First-principles data

crystal, space group, functional, remark, result
Sr6NiZn, Amm2, r2SCAN, elastically unstable, elastic constant C11 34.9 GPa; elastic constant C12 9.6 GPa; elastic constant C13 3.9 GPa; elastic constant C22 30.6 GPa; elastic constant C23 6.7 GPa; elastic constant C33 21.2 GPa
Zn2(O2)(SeO4)2, P2_1/c, r2SCAN, -, elastic constant C44 11.6 GPa; elastic constant C55 9.5 GPa; elastic constant C66 12.1 GPa; elastic constant C15 0.3 GPa; elastic constant C25 -0.1 GPa; elastic constant C35 9.1 GPa